alpha-Al2O3 in R-3c, (N_O + Hf_Al) complex, charge 0, atom: Hf with 5 O at 1.98 to 2.15 Å and 1 N at 2.01 Å, part of the defect; HSE06 ΔSCF on r²SCAN geometries (remark: such values missed their lab check, which had only other elements; the frozen core may make Hf's shifts 10 to 20% too large); Hf 4f binding energy minus that of hafnium substituting for aluminum in charge state +1: -1.26 eV